| Crystal | Symmetry | System | Method | Result |
|---|---|---|---|---|
| tetragonal AgIn2PTe2 | I-4m2, no. 119 | - | PET-OMAD-S (machine-learned potential) | average volume per atom 30.3 A^3/atom |
| Pt2B | - | thin (10-11)-oriented layer, approximately 10 Å thick | DFT-PBEsol | WF 5.19 eV |
| Sr2MgBi2 | Cmc21 | (110) surface, 18.8 Å film | DFT-HSE06 | IP 3.23 eV |
| monoclinic ZrTiMo2C4 | C2/m, no. 12 | (0 1 0)-oriented surface, slab thickness = 7.7 Å | DFT-r2SCAN | WF 3.71 eV |
| Co5Pt2Pd | R3m | - | PET-OMat-S (machine-learned potential) | polycrystalline shear modulus in the Voigt-Reuss-Hill approximation 95.01 GPa; E_VRH 244.6 GPa; stiffness matrix element C11 355.9 GPa; stiffness matrix element C12 137.2 GPa; stiffness matrix element C13 99.71 GPa; stiffness matrix element C33 341.6 GPa |
| tetragonal Ca4Pd2N | I4/mmm, no. 139 | neutral O interstitial, supercell size: 35 atoms | DFT-HSE06 | density of states within about 0.4 eV of the Fermi energy 0.279 states/eV per atom |
| monoclinic ordered In0.75Al0.25As | Pm, no. 6 | neutral As antisite on the Al site (site 2 of 2), supercell size: 32 atoms | DFT-PBEsol | average displacement of first-nearest-neighbor atoms away from the defect site 0.082 Å; greatest distance moved by any host atom 0.135 Å |
| Rh2AgSn2 | - | thin (100)-oriented layer, ~11 Å thick, indexed on the ordered crystal's axes, outermost Rh replaced by Pd | DFT-r2SCAN | WF 4.76 eV |